Simulation summary

C$_{20}$H$_{17}$GeN (P$\bar{1}$) was studied in r²SCAN+rVV10, where its formation energy per atom equals 0.0 eV per atom.
AlAu$_6$Pd$_2$ (C2/m) was studied in r2SCAN, where its CIELAB lightness L* equals 80, its a* coordinate in CIELAB color space equals 3, its b* coordinate in CIELAB colour space equals 8 and its C* value in CIELAB color space equals 8.
Ag$_2$GeMnTe$_4$ (I$\bar{4}$2m) was studied in r²SCAN+rVV10, where its ∂E$_g$/∂p equals 29.7 meV/GPa, its calculated dE_g/d ln V equals -1.37 eV, its calculated direct band gap deformation potential ∂E$_g$,dir/∂ln V equals -1.37 eV, its d ln μ/d ln V of the magnetic moment μ equals 0.13 and its bulk modulus B equals 46.1 GPa.
Fe$_3$Ta$_2$V (P6$_3$/mmc) was studied in r2SCAN, where its minimum Fe–Fe interatomic distance equals 2.40 Å, its shortest V–Fe bond length equals 2.46 Å and its shortest Ta–V bond length equals 2.86 Å.
Au$_2$InMgSr (I$\bar{4}$m2) was studied in r2SCAN, where its V$_{zz}$ at the Sr nucleus equals 4.45 ×10²¹ V/m², its Sr quadrupolar asymmetry parameter η$_Q$ equals 0.00, its modulus of the strontium nuclear quadrupole coupling e²Qq/h equals 32.8 MHz, its highest-frequency Sr NQR line equals 5.47 MHz, its V$_{zz}$ at the Mg nucleus equals 0.05 ×10²¹ V/m² and its Mg quadrupolar asymmetry parameter η$_Q$ equals 0.00.
Within r²SCAN+rVV10 shifted to the HSE06 gap, CsSmMnSe3 (Cmcm) (remark: 4f levels left out) is found to have a direct-transition absorption onset at α = 1 × 10⁴ cm⁻¹ of 3.10 eV, a calculated absorption threshold measured from the band-gap energy of 0.22 eV, a direct-transition absorption onset at α = 10 × 10⁴ cm⁻¹ of 3.20 eV, a direct absorption coefficient at 589 nm of 0.00 per μm and a theoretical maximum power conversion efficiency of a 0.5 μm thick solar cell from direct absorption of 3.5 %.
AgGeY$_2$ (Amm2) was studied in r2SCAN, where its C11 equals 130 GPa, its C12 equals 59.5 GPa, its C13 equals 51.6 GPa, its C22 equals 116 GPa, its C23 equals 39.9 GPa and its C33 equals 141 GPa.
Within r2SCAN, Zr4Co3 (C2/m) is found to have a Zr 4d orbital occupancy per atom of 3.1, a band center ε_4d − E$_F$ of occupied Zr states of -2.07 eV, a Co 3d orbital occupancy per atom of 7.9 and a band center ε_3d − E$_F$ of occupied Co states of -2.03 eV.
Within r²SCAN+rVV10, BiNa$_5$Te$_4$ (Immm) is found to have a hole effective mass along [010] of 0.16 m_0 and a hole mass along the a-axis of 1.0 m_0.
Within r2SCAN, O$_8$P$_2$PbSn (P2$_1$/c) is found to have a m$_e$* (DOS) of 3.0 m_0, a CB effective density of states at 300 K of 1.3e+20 per cm³, an energy offset of the second conduction band from the first of 0.00 eV, a hole effective mass of 4.2 m_0, a m$_h$* (DOS) of 7.3 m_0 and an effective density of states in the valence band at 300 K of 4.9e+20 per cm³.
Within r2SCAN, As$_3$Fe$_2$P (Pm) is found to have a formation energy per atom of -0.2 eV per atom.
The 193Ir Mössbauer spectrum of Co2IrPt (R-3m) was studied in r2SCAN, where its Ir isomer shift relative to Ir metal equals 0.61 mm/s.
MgCrPt6 (P4/mmm) was studied in r2SCAN, where its shortest Cr–Pt bond length equals 2.75 Å, its minimum Pt–Pt interatomic distance equals 2.75 Å and its shortest Mg–Pt bond length equals 2.76 Å.
As measured, AlLiO4Si (eucryptite) has a formation enthalpy of -507.1 kcal/mol (298 K). Within r2SCAN, α-AlLiO$_4$Si (R3) is found to have a formation energy per atom of -3.0 eV per atom.
double perovskite BaLaMn$_2$O$_6$ was studied in r²SCAN+U, where its bare conduction-electron plasma energy E$_p$ equals 3.52 eV, its ħω of the lowest plasmon equals 10.90 eV, its α$_s$ (opaque sample) equals 69 %, its light transmittance τ$_v$ of a 10 nm layer equals 79 %, its hyperbolic bandwidth equals 0.00 eV and its mean imaginary dielectric constant ε₂ due to interband transitions at wavelengths of 800 to 2500 nm equals 2.9.
BaGeMg (P2$_1$3) was studied in r2SCAN, where its V$_{zz}$ at the Ba nucleus equals 5.48 ×10²¹ V/m², its Ba quadrupolar asymmetry parameter η$_Q$ equals 0.00, its modulus of the barium nuclear quadrupole coupling e²Qq/h equals 31.3 MHz, its highest-frequency Ba NQR line equals 15.6 MHz, its V$_{zz}$ at the Mg nucleus equals 3.31 ×10²¹ V/m² and its Mg quadrupolar asymmetry parameter η$_Q$ equals 0.00.
GeNiZr$_2$ (P2$_1$/m) was studied in r2SCAN, where its Zr 4d orbital occupancy per atom equals 3.0, its band center ε_4d − E$_F$ of occupied Zr states equals -1.88 eV, its Ni 3d orbital occupancy per atom equals 8.7, its band center ε_3d − E$_F$ of occupied Ni states equals -2.31 eV, its Ge 4s orbital occupancy per atom equals 1.4 and its band center ε_4s − E$_F$ of occupied Ge states equals -9.02 eV.
Within r2SCAN, Ge$_3$La$_2$Pt$_4$Ti (P$\bar{4}$m2) is found to have a shear modulus of 34.7 GPa, a modulus of elasticity of 96.0 GPa, a negative ratio of transverse to axial strain of 0.38, a crystal density of 11.2 g/cm^3, a bulk modulus B of 134 GPa and a universal anisotropy index A^U of 1.3.
Within r2SCAN, CoNiTiZn (F$\bar{4}$3m) (remark: metallic, and in good metals electrons carry most of the heat) is found to have a bulk-to-shear modulus ratio of 2.01, a P-wave velocity V$_P$ of 6.04 km s⁻¹, a transverse sound velocity of 3.31 km s⁻¹, a mean sound velocity v$_m$ of 3.69 km s⁻¹, a Debye temp. of 475 K and a κ$_L$,min of 1.3 W/m-K.
Within r2SCAN, Ga$_3$IrRh$_2$Ti$_3$ (P$\bar{6}$2m) is found to have a V$_{zz}$ at the Ti nucleus of 1.12 ×10²¹ V/m², a Ti quadrupolar asymmetry parameter η$_Q$ of 0.84, a modulus of the titanium nuclear quadrupole coupling e²Qq/h of 6.72 MHz, a highest-frequency Ti NQR line of 1.33 MHz, a V$_{zz}$ at the Rh nucleus of 9.96 ×10²¹ V/m² and a Rh quadrupolar asymmetry parameter η$_Q$ of 0.00.
Within r²SCAN shifted to the HSE06 gap, AgCrS$_4$Ti (I2$_1$2$_1$2$_1$) is found to have a refractive index n along [100] at λ = 589 nm of 3.22, a n$_b$(589 nm) of 3.12 and a refractive index for 589 nm light polarised parallel to the c-axis of 3.35.
Within r2SCAN, Ni2In-type H$_2$Yb is found to have a R(450 nm) of 26 %, a R(550 nm) of 38 %, a R(633 nm) of 34 % and a R(650 nm) of 34 %.
CuPd$_4$Sb (Cmmm) was studied in r2SCAN, where its C11 equals 237 GPa, its C12 equals 154 GPa, its C13 equals 82.3 GPa, its C22 equals 179 GPa, its C23 equals 154 GPa and its C33 equals 240 GPa.
Within r2SCAN, AmF$_8$Rb$_3$ (I4/mmm) is found to have an in-plane (ab) electron effective mass of 31 m_0.